Simulation summary

At the PBEsol on r²SCAN+rVV10 geometries level, LaScO3 perovskite ((001) layer biaxially strained by +2%, P21/m space group, pseudocubic a axis no longer than b) (remark: this method missed its lab check) shows an a-axis high-frequency permittivity ε_∞ of 4.97, a relative permittivity at optical frequencies for E ∥ b of 5.12 and a clamped-ion dielectric constant in the c direction of 5.12.

At the DFT (PBEsol) level, anatase TiO2 with 1 Sr for Ti and 2 Ta for Ti in 8 formula units (lowest arrangement found, stress-free, space group P1, the ideal anatase cell's axes a ≤ b) (remark: the same calculation in PBEsol on the r2SCAN+rVV10 structure missed its lab check) shows an a-axis high-frequency permittivity ε_∞ of 5.67, a relative permittivity at optical frequencies for E ∥ b of 5.64 and a clamped-ion dielectric constant in the c direction of 5.26.

At the DFT-LDA level, Ca3Sn2O7 (Ruddlesden-Popper) (cell and ions fully relaxed at 0 GPa, Cmc2₁, Ruddlesden-Popper prototype axes ordered a ≤ b) (remark: the same calculation in PBEsol on the r2SCAN+rVV10 structure missed its lab check) shows an a-axis high-frequency permittivity ε_∞ of 4.11, a relative permittivity at optical frequencies for E ∥ b of 4.11 and a clamped-ion dielectric constant in the c direction of 4.02.

At the DFT-LDA level, the rutile phase of TiO2 ((110) film at +2% biaxial strain, space group Ima2, the ideal rutile cell's axes a ≤ b) (remark: the same calculation in PBEsol on the r2SCAN+rVV10 structure missed its lab check) shows an a-axis high-frequency permittivity ε_∞ of 7.14, a relative permittivity at optical frequencies for E ∥ b of 7.14 and a clamped-ion dielectric constant in the c direction of 8.65.